Bi2MgO4 (space group P42/mbc) was studied in r2SCAN shifted to the HSE06 gap, where its real part of the refractive index at 589 nm with the electric field perpendicular to c equals 2.23 and its refractive index along the c axis at 589 nm equals 2.20. Within r2SCAN shifted to the HSE06 gap, K2Pt(CN)6 (space group P-31m) is found to have a real part of the refractive index at 589 nm with the electric field perpendicular to c of 1.58 and a refractive index along the c axis at 589 nm of 1.59. Measurements on K2Pt(CN)6 (phase not stated) find a refractive index of 1.491 (single crystal, least principal value) and a refractive index of 1.505 (single crystal, middle principal value). orthorhombic Pr5Si3N9 (space group Cmce, no. 64) was studied in r2SCAN shifted to the HSE06 gap, where its refractive index along the a axis at 589 nm equals 2.64, its refractive index nb at 589 nm equals 2.75 and its refractive index along the c axis at 589 nm equals 2.66. rhombohedral Cs3K2AuBi2 (space group R-3m, no. 166) was studied in r2SCAN shifted to the HSE06 gap + spin-orbit coupling, where its real part of the refractive index at 589 nm with the electric field perpendicular to c equals 3.07 and its refractive index along the c axis at 589 nm equals 4.01. tetragonal Tl6SI4 (space group P4/mnc, no. 128) was studied in r2SCAN+rVV10 shifted to the HSE06 gap, where its real part of the refractive index at 589 nm with the electric field perpendicular to c equals 2.85 and its refractive index along the c axis at 589 nm equals 3.07. orthorhombic rubidium peroxide (space group Immm, no. 71) was studied in r2SCAN shifted to the HSE06 gap, where its refractive index along the a axis at 589 nm equals 1.61, its refractive index nb at 589 nm equals 1.71 and its refractive index along the c axis at 589 nm equals 1.58. Within r2SCAN+U+rVV10 shifted to the HSE06 gap, triclinic NaTl2TiCl6 (space group P-1, no. 2) is found to have an index of refraction at 589 nm for light polarized almost perpendicular to the ac-plane of 1.97, a refractive index n for 589 nm light polarised at 10° to the c axis of 1.97 and a refractive index n at 29° from [100] (λ = 589 nm) of 1.98. monoclinic Cs3LiTh2S6 (space group C2/m, no. 12) was studied in r2SCAN+rVV10 shifted to the HSE06 gap, where its n(589 nm, E ⊥ ab) equals 2.19, its refractive index nb at 589 nm equals 2.25 and its refractive index along the a axis at 589 nm equals 2.26. rhombohedral PaNF (space group R-3m, no. 166) was studied in r2SCAN shifted to the HSE06 gap, where its real part of the refractive index at 589 nm with the electric field perpendicular to c equals 1.24 and its refractive index along the c axis at 589 nm equals 1.88. tetragonal K2LiRuF6 (space group I4/mmm, no. 139) was studied in r2SCAN shifted to the HSE06 gap, where its real part of the refractive index at 589 nm with the electric field perpendicular to c equals 1.56 and its refractive index along the c axis at 589 nm equals 1.54. monoclinic Na2CaIrCl8 (space group P2/m, no. 10) was studied in r2SCAN+rVV10 shifted to the HSE06 gap, where its refractive index n at 21° from [100] (λ = 589 nm) equals 1.11, its refractive index n for 589 nm light polarised at 22° to the c axis equals 1.39 and its refractive index nb at 589 nm equals 2.00. Within r2SCAN shifted to the HSE06 gap, monoclinic Na2CuBe2O4 (space group C2/m, no. 12) is found to have a refractive index n for 589 nm light polarised at 24° to the c axis of 1.62, a refractive index n at 19° from [100] (λ = 589 nm) of 1.72 and a refractive index nb at 589 nm of 1.81. monoclinic MgFe2(PO4)2 (space group C2/c, no. 15) was studied in r2SCAN+U shifted to the HSE06 gap, where its refractive index nb at 589 nm equals 1.72, its refractive index along a* (λ = 589 nm) equals 1.72 and its refractive index along the c axis at 589 nm equals 1.75. tetragonal neptunium pentafluoride (space group I4/m, no. 87) was studied in r2SCAN+rVV10 shifted to the HSE06 gap, where its real part of the refractive index at 589 nm with the electric field perpendicular to c equals 1.69 and its refractive index along the c axis at 589 nm equals 1.55. rhombohedral MnCr2TiSe6 (space group R3, no. 146) was studied in r2SCAN shifted to the HSE06 gap, where its real part of the refractive index at 589 nm with the electric field perpendicular to c equals 3.06 and its refractive index along the c axis at 589 nm equals 2.81. monoclinic Ca2PuZrN4 (space group P2/m, no. 10) was studied in r2SCAN shifted to the HSE06 gap, where its refractive index nb at 589 nm equals 2.84, its refractive index along a* (λ = 589 nm) equals 2.90 and its refractive index along the c axis at 589 nm equals 2.85. Within r2SCAN+U shifted to the HSE06 gap, monoclinic LaTi6O12 (space group Cm, no. 8) is found to have a refractive index nb at 589 nm of 1.69, a refractive index along the a axis at 589 nm of 1.65 and a n(589 nm, E ⊥ ab) of 2.23. Within r2SCAN shifted to the HSE06 gap, trigonal K3YV2O8 (space group P-3m1, no. 164) is found to have a real part of the refractive index at 589 nm with the electric field perpendicular to c of 1.83 and a refractive index along the c axis at 589 nm of 1.91. Within r2SCAN shifted to the HSE06 gap, orthorhombic bismuth indate (space group Pcca, no. 54) is found to have a refractive index along the a axis at 589 nm of 2.32, a refractive index nb at 589 nm of 2.30 and a refractive index along the c axis at 589 nm of 2.21. Within r2SCAN+U+rVV10 shifted to the HSE06 gap, triclinic C12H18Dy2N2NiO20 (space group P-1, no. 2) is found to have a real part of the refractive index at 589 nm with the electric field 15° off the b axis of 1.51, a refractive index n at 39° from [100] (λ = 589 nm) of 1.59 and a refractive index n for 589 nm light polarised at 37° to the c axis of 1.68. monoclinic Ba3YAs3 (space group P21/c, no. 14) was studied in r2SCAN+rVV10 shifted to the HSE06 gap, where its refractive index n at 39° from [100] (λ = 589 nm) equals 3.30, its refractive index n for 589 nm light polarised at 44° to the c axis equals 3.55 and its refractive index nb at 589 nm equals 3.70. orthorhombic Cs2NiAuO4 (space group Fdd2, no. 43) was studied in r2SCAN+U+rVV10 shifted to the HSE06 gap, where its refractive index along the a axis at 589 nm equals 2.16, its refractive index nb at 589 nm equals 1.93 and its refractive index along the c axis at 589 nm equals 1.64. monoclinic silver zinc phosphate (space group P21, no. 4) was studied in r2SCAN shifted to the HSE06 gap, where its refractive index nb at 589 nm equals 1.72, its refractive index n for 589 nm light polarised at 10° to the c axis equals 1.73 and its refractive index n at 11° from [100] (λ = 589 nm) equals 1.74. Within r2SCAN shifted to the HSE06 gap, Rb3Tl3CdF8 (space group R-3m) is found to have a real part of the refractive index at 589 nm with the electric field perpendicular to c of 1.68 and a refractive index along the c axis at 589 nm of 1.67.